{"formula": "amorphous In-Ga-Zn oxide (In:Ga:Zn = 4:1:1)", "case": "O atom (neighbours Ga at 2.04 Å (which has 5 O), In at 2.19 Å (4 O), In at 2.20 Å (4 O), In at 2.21 Å (5 O); 2.54 Å from the defect) at an O vacancy with one H 2.5 Å away (charge -1; as H on metal; the missing O was bonded to 4 In; the metals nearest to the vacant site are In at 1.9 Å, In at 2.0 Å, In at 2.0 Å, In at 2.4 Å and In at 3.7 Å)", "xc": "HSE06 ΔSCF on r2SCAN geometries", "remark": "not checked against measurements; a learned potential made the glass; the structure isn't a minimum in HSE06; it may ionize in a larger cell; metals trap two of the electrons, and in HSE06 such forms are almost never as stable as charge +1; includes a lasting rearrangement of the glass; without the cell's charged background, about 0.2 eV higher per unit of positive charge", "core-level O 1s binding-energy shift (relative to its element's mean in the defect-free film) [eV]": 0.17}
{"formula": "orthorhombic Hf0.5Zr0.5O2(100) on amorphous SiO2", "case": "O atom (bonded to 1 Si at 1.63 Å, 1 Zr at 2.15 Å and 1 Hf at 2.24 Å; 2.8 Å from the defect's centre; at the interface) at an O vacancy (charge -2; 0.4 Å into the orthorhombic Hf0.5Zr0.5O2 from the interface) in a stack", "xc": "HSE06 ΔSCF", "remark": "atoms' shifts narrowly missed their lab check; one small model of the interface; the alloy is an ordered stand-in", "core-level O 1s binding-energy shift (relative to the same atom without the defect) [eV]": -2.75}
{"formula": "amorphous In-Ga-Zn oxide (In:Ga:Zn = 2:3:1)", "case": "O atom (neighbours Ga at 1.83 Å (which has 4 O), In at 2.11 Å (6 O), In at 2.19 Å (6 O)), defect-free, quenched sample 3", "xc": "HSE06 ΔSCF on r2SCAN geometries", "remark": "not checked against measurements; a learned potential made the glass", "core-level O 1s binding-energy shift (relative to its element's mean in the defect-free film) [eV]": -0.61}
{"formula": "amorphous In-Ga-Zn oxide (In:Ga:Zn = 1:1:4)", "case": "hydroxyl's O at interstitial H (charge +1)", "xc": "LAK ΔSCF on r2SCAN geometries", "remark": "a learned potential made the glass; without the cell's charged background, about 0.2 eV higher per unit of positive charge; most sites include a lasting rearrangement of the glass", "core-level O 1s binding-energy shift (relative to its element's mean in the defect-free film, mean over 23 sites) [eV]": 1.55, "core-level O 1s binding-energy shift (relative to its element's mean in the defect-free film, lowest of 23 sites) [eV]": 0.39, "core-level O 1s binding-energy shift (relative to its element's mean in the defect-free film, highest of 23 sites) [eV]": 2.27, "core-level O 1s binding-energy shift (relative to its element's mean in the defect-free film, mean over the 4 sites where it's bonded to 1 Ga and 2 Zn) [eV]": 1.81, "core-level O 1s binding-energy shift (relative to its element's mean in the defect-free film, mean over the 6 sites where it's bonded to 1 In and 2 Zn) [eV]": 1.49, "core-level O 1s binding-energy shift (relative to its element's mean in the defect-free film, mean over the 5 sites where it's bonded to 3 Zn) [eV]": 1.43}
{"formula": "a-In–Ga–Zn–O with cation ratio In:Ga:Zn = 1:3:6", "case": "O atom (neighbours Zn at 1.90 Å (which has 3 O), Zn at 1.97 Å (4 O), Zn at 2.02 Å (4 O), Zn at 2.05 Å (4 O); 2.74 Å from the defect) at an O vacancy (charge +2; the missing O was bonded to 1 Ga and 3 Zn; nearest metals Zn at 2.3 Å, Zn at 2.5 Å, Zn at 2.6 Å, Ga at 2.8 Å and Zn at 3.2 Å)", "xc": "HSE06 ΔSCF on r2SCAN geometries", "remark": "not checked against measurements; a learned potential made the glass; includes a lasting rearrangement of the glass; without the cell's charged background, about 0.2 eV higher per unit of positive charge", "core-level O 1s binding-energy shift (relative to its element's mean in the defect-free film) [eV]": 0.62}
{"formula": "a-In–Ga–Zn–O with cation ratio In:Ga:Zn = 1:1:2", "case": "O atom (neighbours Zn at 1.92 Å (which has 4 O), In at 2.16 Å (5 O), Zn at 2.29 Å (5 O), In at 2.30 Å (6 O); 3.09 Å from the defect) at an O vacancy holding one H (charge +1; as H on metal; the missing O was bonded to 1 In, 1 Ga and 2 Zn; nearest metals Ga at 1.8 Å, Zn at 2.2 Å, In at 2.5 Å, Zn at 2.9 Å and Ga at 3.2 Å)", "xc": "r2SCAN ΔSCF", "remark": "not checked against measurements; a learned potential made the glass; without the cell's charged background, about 0.2 eV higher per unit of positive charge", "core-level O 1s binding-energy shift (relative to its element's mean in the defect-free film) [eV]": -0.50}
{"formula": "amorphous In-Ga-Zn oxide (In:Ga:Zn = 3:1:1)", "case": "O atom (neighbours Zn at 1.94 Å (which has 3 O), Zn at 2.10 Å (4 O), In at 2.11 Å (5 O), In at 2.12 Å (5 O); 3.13 Å from the defect) at an O vacancy holding one H (charge +1; as H on metal; the missing O was bonded to 3 In and 1 Zn; nearest metals In at 2.1 Å, In at 2.2 Å, Zn at 2.6 Å, In at 2.7 Å and Zn at 2.9 Å)", "xc": "r2SCAN ΔSCF", "remark": "not checked against measurements; a learned potential made the glass; without the cell's charged background, about 0.2 eV higher per unit of positive charge", "core-level O 1s binding-energy shift (relative to its element's mean in the defect-free film) [eV]": 0.49}
{"formula": "surface-hydroxylated anatase TiO2(001) (4.7 OH_t/nm²)", "case": "O atom (in C8H19O3Ti; bonded to C and Ti; one of 2 alike) of the adsorbed product of the step O-Ti(OtBu)3* + H2O → O-Ti(OH)(OtBu)2* + tBuOH (earlier: Ti(OtBu)4 binds at O-H and loses OtBu as tBuOH), 0.78 nm⁻² coverage", "xc": "HSE06 ΔSCF on r2SCAN+rVV10 geometries", "remark": "not checked against measurements; the real surface's full reconstruction is left out; the product may have lower forms", "core-level O 1s binding-energy shift (relative to O bonded to C and Ti in gaseous Ti(OtBu)4) [eV]": 0.37}
{"formula": "SiO2 on (001) silicon", "case": "O atom (bonded to 1 C at 1.42 Å and 1 Si at 1.61 Å with an angle of 121°; bonded to the added C; 3.9 Å into the amorphous SiO2 from the interface) at an O dangling bond (backed by one Si) with added CH3 (charge 0; 4.8 Å into the amorphous SiO2 from the interface) in a stack", "xc": "PBEsol ΔSCF on HSE06 geometries", "remark": "atoms' shifts narrowly missed their lab check; one small model of the interface", "core-level O 1s binding-energy shift (relative to the mean line inside the amorphous SiO2 without the defect) [eV]": -0.26, "initial-state part of the O 1s shift (relative to the mean line inside the amorphous SiO2 without the defect) [eV]": -0.22, "final-state (screening) part of the O 1s shift (relative to the mean line inside the amorphous SiO2 without the defect) [eV]": -0.04}
{"formula": "amorphous In-Zn oxide (In:Zn = 1:2)", "case": "O atom (neighbours Zn at 1.94 Å (which has 4 O), Zn at 2.03 Å (3 O), In at 2.11 Å (5 O), Zn at 2.22 Å (5 O); 3.25 Å from the defect) at an O vacancy (charge 0; the missing O was bonded to 3 In and 2 Zn; nearest metals Zn at 1.6 Å, In at 1.9 Å, In at 2.4 Å, Zn at 2.4 Å and In at 2.7 Å)", "xc": "r2SCAN ΔSCF", "remark": "not checked against measurements; a learned potential made the glass; includes a lasting rearrangement of the glass", "core-level O 1s binding-energy shift (relative to its element's mean in the defect-free film) [eV]": -0.39}
{"formula": "cubic yttria", "case": "defect pair of a silicon substitutional on yttrium and a silicon substitutional on yttrium, charge +2, on the Y site with 6 O at 2.25 to 2.33 Å, atom: O with 1 Si at 1.66 Å and 2 Y at 2.30 to 2.32 Å, 1.7 Å from the defect", "xc": "r2SCAN ΔSCF", "remark": "such values missed their lab check", "core-level O 1s binding-energy shift (relative to the perfect crystal) [eV]": 1.20, "initial-state part of the O 1s shift (relative to the perfect crystal) [eV]": 0.72, "final-state (screening) part of the O 1s shift (relative to the perfect crystal) [eV]": 0.48}
{"formula": "Al2O3 on (001) silicon", "case": "O atom (bonded to 2 Si at 1.65 Å with an angle of 149°; 3.5 Å from the defect's centre; 0.2 Å into the Si from the interface) at an O vacancy (charge 0; 2.8 Å into the amorphous Al2O3 from the interface) in a stack", "xc": "HSE06 ΔSCF", "remark": "atoms' shifts narrowly missed their lab check; one small model of the interface; includes this model's interface dipole", "core-level O 1s binding-energy shift (relative to the mean line inside the amorphous Al2O3 without the defect) [eV]": -0.37}
{"formula": "a-HfO2/a-InGaZn4O7 stack", "case": "O atom (bonded to 1 Al at 1.82 Å, 1 Ga at 1.89 Å and 1 In at 2.08 Å; bonded to the added Al; 3.3 Å into the amorphous InGaZn4O7 from the interface) at Al on Zn's site with added H (charge +2; 3.6 Å into the amorphous InGaZn4O7 from the interface) in a stack", "xc": "PBEsol ΔSCF on HSE06 geometries", "remark": "atoms' shifts narrowly missed their lab check; one small model of the interface", "core-level O 1s binding-energy shift (relative to the mean line inside the amorphous InGaZn4O7 without the defect) [eV]": 1.10, "initial-state part of the O 1s shift (relative to the mean line inside the amorphous InGaZn4O7 without the defect) [eV]": 0.69, "final-state (screening) part of the O 1s shift (relative to the mean line inside the amorphous InGaZn4O7 without the defect) [eV]": 0.41}
{"formula": "a-HfO2/a-SiO2 stack", "case": "O atom (bonded to 4 Hf at 2.03 to 2.69 Å; 4.5 Å from the defect's centre; 5.3 Å into the amorphous HfO2 from the interface) at interstitial H (charge -1; 2.9 Å into the amorphous HfO2 from the interface) in a stack", "xc": "HSE06 ΔSCF", "remark": "atoms' shifts narrowly missed their lab check; one small model of the interface; includes a wider rearrangement of the stack", "core-level O 1s binding-energy shift (relative to the mean line inside the amorphous HfO2 without the defect) [eV]": -0.77}
{"formula": "amorphous indium gallium oxide with an atomic In:Ga ratio of 2:1", "case": "O atom (neighbours Ga at 1.85 Å (which has 4 O), In at 2.24 Å (5 O), In at 2.34 Å (5 O), In at 2.54 Å (6 O); 2.3 Å from the defect) at an O vacancy holding one H (charge +1; as H on metal; the missing O was bonded to 2 In and 2 Ga; nearest metals Ga at 1.8 Å, In at 2.2 Å, Ga at 2.3 Å, In at 2.4 Å and Ga at 3.4 Å)", "xc": "r2SCAN ΔSCF", "remark": "not checked against measurements; a learned potential made the glass; the structure isn't a minimum in HSE06; without the cell's charged background, about 0.2 eV higher per unit of positive charge", "core-level O 1s binding-energy shift (relative to its element's mean in the defect-free film) [eV]": 0.24}
{"formula": "a-HfO2/a-InGa3Zn2O8 stack", "case": "O atom (bonded to 1 Ga at 1.81 Å and 2 Zn at 1.92 to 1.93 Å; 5.3 Å from the defect's centre; 0.3 Å into the amorphous InGa3Zn2O8 from the interface) at an O vacancy (charge 0; 1.1 Å into the amorphous HfO2 from the interface) in a stack", "xc": "r2SCAN ΔSCF on HSE06 geometries", "remark": "atoms' shifts narrowly missed their lab check; one small model of the interface", "core-level O 1s binding-energy shift (relative to the same atom without the defect) [eV]": 0.02}
{"formula": "rhombohedral perovskite LAO", "case": "defect pair of a hafnium substitutional on aluminum and an oxygen vacancy, charge +1, atom: O with 1 Al at 1.86 Å, 1 Hf at 2.01 Å and 4 La at 2.59 to 2.93 Å, 2.0 Å from the defect", "xc": "HSE06 ΔSCF on r2SCAN geometries", "remark": "such values missed their lab check", "core-level O 1s binding-energy shift (relative to the perfect crystal) [eV]": 0.46}
{"formula": "amorphous Al2O3 on amorphous InGa3Zn2O8", "case": "O atom (bonded to 2 Al at 1.76 to 1.86 Å and 1 Ga at 1.83 Å; 3.3 Å from the defect's centre; 0.1 Å into the amorphous Al2O3 from the interface) at an O vacancy with added NH (charge 0; 0.6 Å into the amorphous Al2O3 from the interface) in a stack", "xc": "HSE06 ΔSCF", "remark": "atoms' shifts narrowly missed their lab check; one small model of the interface; includes a wider rearrangement of the stack", "core-level O 1s binding-energy shift (relative to the mean line inside the amorphous Al2O3 without the defect) [eV]": 0.25}
{"formula": "amorphous Ga-Zn oxide (Ga:Zn = 5:1)", "case": "O atom (neighbours Ga at 1.89 Å (which has 4 O), Ga at 1.93 Å (4 O), Ga at 1.94 Å (4 O); 2.22 Å from the defect) at an O vacancy (charge +2; the missing O was bonded to 3 Ga; nearest metals Ga at 2.2 Å, Ga at 2.3 Å, Ga at 2.4 Å, Ga at 2.9 Å and Ga at 3.3 Å)", "xc": "r2SCAN ΔSCF", "remark": "not checked against measurements; a learned potential made the glass; without the cell's charged background, about 0.2 eV higher per unit of positive charge", "core-level O 1s binding-energy shift (relative to its element's mean in the defect-free film) [eV]": 1.06}
{"formula": "α-cristobalite SiO2(101) with 4.9 single silanols per nm²", "case": "O atom (in C3H9O4Si; bonded to C and Si; accepting an H bond from O) of the adsorbed product of the step O-SiMe2(OMe)* + O3 → O-SiMe(OMe)(OOOMe)* (earlier: SiMe2(OMe)2 binds at O-H and loses OMe as MeOH), coverage 0.61 per nm²", "xc": "PBEsol ΔSCF on r2SCAN+rVV10 geometries", "remark": "not checked against measurements; the product may have lower forms", "core-level O 1s binding-energy shift (relative to O bonded to C and Si in gaseous SiMe2(OMe)2) [eV]": 0.81}
{"formula": "monoclinic ZrO2", "sg": "P21/c", "case": "C on O's site next to Nb on Zr's site, charge +3, on the O site with 3 Zr at 2.05 to 2.16 Å, atom: O with 1 C at 1.49 Å, 1 Nb at 2.13 Å and 2 Zr at 2.36 to 2.51 Å, 1.5 Å from the defect", "xc": "HSE06 ΔSCF on r2SCAN geometries", "remark": "such values missed their lab check", "core-level O 1s binding-energy shift (relative to the same site in the perfect crystal) [eV]": 2.31, "core-level O 1s binding-energy shift (relative to the mean over O's sites in the perfect crystal) [eV]": 2.06}
{"formula": "ceria (cerium dioxide)", "sg": "Fm-3m", "case": "oxygen vacancy, charge +2, atom: O with 4 Ce at 2.30 to 2.50 Å, 2.5 Å from the defect", "xc": "HSE06 ΔSCF on r2SCAN geometries", "remark": "such values missed their lab check", "core-level O 1s binding-energy shift (relative to the perfect crystal) [eV]": 0.31}
{"formula": "a-HfO2/1L-WSe2 heterostructure", "case": "O atom (bonded to 1 H at 0.96 Å and 2 Hf at 2.13 to 2.14 Å; 3.3 Å from the defect's centre; 1.5 Å into the amorphous HfO2 from the interface) at interstitial H (charge +1; 1.7 Å into the amorphous HfO2 from the interface) in a stack", "xc": "r2SCAN ΔSCF on HSE06+D3(BJ) geometries", "remark": "atoms' shifts narrowly missed their lab check; one small model of the interface; includes a wider rearrangement of the stack", "core-level O 1s binding-energy shift (relative to the same atom without the defect) [eV]": 0.32}
{"formula": "a-In–Ga–Zn–O with cation ratio In:Ga:Zn = 3:2:1", "case": "O atom (of a hydroxyl; neighbours Zn at 2.00 Å (which has 4 O), In at 2.26 Å (5 O), In at 2.34 Å (6 O); H at 0.980 Å; 0.98 Å from the defect) at interstitial H (charge -1; as a hydroxyl; nearest metals In at 2.4 Å, Zn at 2.4 Å, In at 2.5 Å, Ga at 2.6 Å and In at 3.1 Å)", "xc": "r2SCAN ΔSCF", "remark": "a learned potential made the glass; metals trap two of the electrons, and in HSE06 such forms are almost never as stable as charge +1; without the cell's charged background, about 0.2 eV higher per unit of positive charge", "core-level O 1s binding-energy shift (relative to its element's mean in the defect-free film) [eV]": 1.13}
{"formula": "a-Al2O3/a-In3GaZn2O8 stack", "case": "O atom (bonded to 1 Zn at 1.98 Å and 3 In at 2.14 to 2.36 Å; 4.6 Å from the defect's centre; 2.5 Å into the amorphous In3GaZn2O8 from the interface) at an O vacancy (charge +2; 5.2 Å into the amorphous In3GaZn2O8 from the interface) in a stack", "xc": "r2SCAN ΔSCF on HSE06 geometries", "remark": "atoms' shifts narrowly missed their lab check; one small model of the interface; includes a wider rearrangement of the stack", "core-level O 1s binding-energy shift (relative to the mean line inside the amorphous In3GaZn2O8 without the defect) [eV]": 0.37}
{"formula": "a-Al2O3/a-SiO2 stack", "case": "O atom (bonded to 1 Si at 1.63 Å and 1 Al at 1.69 Å with an angle of 124°; 4.7 Å from the defect's centre; 0.8 Å into the amorphous SiO2 from the interface) at interstitial H (charge -1; 2.2 Å into the amorphous Al2O3 from the interface) in a stack", "xc": "PBEsol ΔSCF on HSE06 geometries", "remark": "atoms' shifts narrowly missed their lab check; one small model of the interface; includes a wider rearrangement of the stack", "core-level O 1s binding-energy shift (relative to the same atom without the defect) [eV]": -0.54, "initial-state part of the O 1s shift (relative to the same atom without the defect) [eV]": -0.56, "final-state (screening) part of the O 1s shift (relative to the same atom without the defect) [eV]": 0.02}
{"formula": "amorphous indium zinc oxide with an atomic In:Zn ratio of 1:3", "case": "O atom (neighbours Zn at 1.95 Å (which has 4 O), Zn at 1.97 Å (4 O), Zn at 2.14 Å (4 O), In at 2.19 Å (5 O); 2.58 Å from the defect) at interstitial H (charge -1; as H on metal; nearest metals Zn at 1.7 Å, Zn at 1.8 Å, Zn at 2.4 Å, Zn at 3.0 Å and Zn at 3.3 Å)", "xc": "r2SCAN ΔSCF", "remark": "not checked against measurements; a learned potential made the glass; it may ionize in a larger cell; usually not the lowest form at this charge; without the cell's charged background, about 0.2 eV higher per unit of positive charge", "core-level O 1s binding-energy shift (relative to its element's mean in the defect-free film) [eV]": -0.66}
{"formula": "zircon-type ZrSiO4", "case": "defect pair of an aluminum substitutional on silicon and a fluorine substitutional on oxygen, charge 0, atom: O with 1 Al at 1.70 Å and 2 Zr at 2.05 to 2.22 Å, 1.7 Å from the defect", "xc": "PBEsol ΔSCF on r2SCAN geometries", "remark": "such values missed their lab check", "core-level O 1s binding-energy shift (relative to the perfect crystal) [eV]": -0.70}
{"formula": "amorphous gallium zinc oxide with an atomic Ga:Zn ratio of 1:1", "case": "O atom (neighbours Ga at 1.87 Å (which has 4 O), Zn at 1.99 Å (4 O), Zn at 2.04 Å (4 O), Zn at 2.08 Å (4 O)), pristine structure from quench run 8", "xc": "HSE06 ΔSCF on r2SCAN geometries", "remark": "not checked against measurements; a learned potential made the glass", "core-level O 1s binding-energy shift (relative to its element's mean in the defect-free film) [eV]": 0.23}
{"formula": "amorphous indium zinc oxide with an atomic In:Zn ratio of 1:1", "case": "O atom (of those within 4 Å) whose 1s level changes most at an O vacancy (charge +2)", "xc": "r2SCAN ΔSCF", "remark": "not checked against measurements; a learned potential made the glass; without the cell's charged background, about 0.2 eV higher per unit of positive charge; some sites aren't minima in HSE06; some sites include a lasting rearrangement of the glass", "core-level O 1s binding-energy shift (relative to its element's mean in the defect-free film, mean over the 6 sites where it's bonded to 1 In and 3 Zn) [eV]": 0.61}
{"formula": "amorphous In-Ga oxide (In:Ga = 3:1)", "case": "O atom (neighbours Ga at 1.89 Å (which has 4 O), Ga at 1.99 Å (5 O), In at 2.20 Å (6 O), In at 2.31 Å (7 O); 2.47 Å from the defect) at interstitial H (charge -1; as H on metal; nearest metals Ga at 1.7 Å, In at 2.0 Å, Ga at 2.6 Å, In at 3.6 Å and Ga at 3.7 Å)", "xc": "HSE06 ΔSCF on r2SCAN geometries", "remark": "not checked against measurements; a learned potential made the glass; usually not the lowest form at this charge; without the cell's charged background, about 0.2 eV higher per unit of positive charge", "core-level O 1s binding-energy shift (relative to its element's mean in the defect-free film) [eV]": -0.11}
{"formula": "Si4O5N2 on Si(001)", "case": "added O atom (bonded to 2 Si at 1.64 Å with an angle of 122°; 3.6 Å into the amorphous Si4O5N2 from the interface) at an N dangling bond (backed by two Si) with O in place of the N (charge 0; 3.6 Å into the amorphous Si4O5N2 from the interface) in a stack", "xc": "PBEsol ΔSCF on HSE06 geometries", "remark": "atoms' shifts narrowly missed their lab check; one small model of the interface", "core-level O 1s binding-energy shift (relative to the mean line inside the amorphous Si4O5N2 without the defect) [eV]": -0.32, "initial-state part of the O 1s shift (relative to the mean line inside the amorphous Si4O5N2 without the defect) [eV]": -0.17, "final-state (screening) part of the O 1s shift (relative to the mean line inside the amorphous Si4O5N2 without the defect) [eV]": -0.15}